Simulation summary

Calculations on K2CdPbPSb (Pm) (1 + 1 superlattice) with PET-OMAD-S (machine-learned potential) yield a bulk modulus B0 of 20 GPa.
With Stillinger-Weber (force field), we obtain for Cd₃ZnS₂TeSe (No. 6) (superlattice with a 1 + 1 repeat) a bulk modulus B0 of 61 GPa.
With PET-OMAD-S+D3(BJ) (machine-learned potential), we obtain for LGSe (No. 164) a bulk modulus B0 of 55 GPa.
With SevenNet-l3i5 (machine-learned potential), we obtain for CuNi₂Ge₂ (No. 51) a bulk modulus B0 of 142 GPa.
Calculations on Li₂VS₂ (No. 42) with SevenNet-l3i5 (machine-learned potential) yield a bulk modulus B0 of 41 GPa.
Calculations on Cd4S2TeSe (P-4m2) (1 + 1 superlattice) with PBEsol yield a bulk modulus B0 of 53 GPa.
With PBE, we obtain for Al2B2N2AsP (P3m1) (1 + 1 superlattice) a bulk modulus B0 of 154 GPa.
Calculations on LaScAl₂O₆ (No. 123) (superlattice with a 1 + 1 repeat) with SevenNet-l3i5 (machine-learned potential) yield a bulk modulus B0 of 199 GPa.